Simulation summary

* monoclinic V2O3: DFT (r2SCAN) volumetric mass density 5.02 g/cm3, decomposition energy ΔEd (compound minus competing phases) -38 meV atom⁻¹, cohesive energy 6.21 eV per atom, total density of states (TDOS) at EF 0.41 per eV per atom [experiment: cohesive energy = 6.1761 eV per atom (monoclinic, 0 K); V2O3 (R-3c): density = 4.87 g/cm³ (293 K)]
* Li2Mn(OH)6 [P1, triclinic]: r2SCAN+rVV10 volumetric mass density 2.73 g/cm3, decomposition energy ΔEd (compound minus competing phases) 44 meV atom⁻¹, cohesive energy 4.04 eV per atom
* Lu3Ni2TaO9 [Cc, monoclinic]: r2SCAN+U volumetric mass density 8.62 g/cm3, decomposition energy ΔEd (compound minus competing phases) 77 meV atom⁻¹
* Mn3Cr2Si3O12 garnet: r2SCAN+U volumetric mass density 4.43 g/cm3, decomposition energy ΔEd (compound minus competing phases) 13 meV atom⁻¹
* NaCoSi2O6 [Pbca, orthorhombic]: DFT (r2SCAN) volumetric mass density 3.91 g/cm3, decomposition energy ΔEd (compound minus competing phases) 48 meV atom⁻¹, cohesive energy 5.64 eV per atom
* corundum-type Ti2O3 [R-3c]: r2SCAN+rVV10 volumetric mass density 4.66 g/cm3, decomposition energy ΔEd (compound minus competing phases) 19 meV atom⁻¹, cohesive energy 6.90 eV per atom, total density of states (TDOS) at EF 0.22 per eV per atom [experiment: density = 4.6 g/cm³ (trigonal), cohesive energy = 6.7 eV per atom (heat of atomization of crystalline solid)]
* SiO2 [P6_222, hexagonal]: DFT (r2SCAN) volumetric mass density 2.44 g/cm3, decomposition energy ΔEd (compound minus competing phases) 10 meV atom⁻¹, cohesive energy 6.46 eV per atom [experiment: density = 2.533 g/cm³ (high quartz (hexagonal, called α in source), high-temperature form), cohesive energy = 1859 kJ/mol, or 6.422 eV per atom (β-quartz, 873 K, enthalpy of atomisation from thermochemical data)]
* GeH2Br2 [C2/c, monoclinic]: rev-vdW-DF2 volumetric mass density 3.31 g/cm3